DFT results

Ga4 P1 Sb3 [P$\bar{4}$3m, cubic]
functional: MS-PBEl
E$_{mix}$ (ref. GaP and GaSb, both F$\bar{4}$3m): 47.18 meV per atom